First-principles data

monoclinic C2 Cl4 S2 in #14 / r2SCAN+D3(BJ) (remark: without LO-TO splitting) / highest zone-center phonon frequency: 835 cm-1
tetragonal Al1 Ni1 Pt2 in #123 / MACE-MPA-0 (machine-learned potential) (remark: without LO-TO splitting) / highest zone-center phonon frequency: 253 cm-1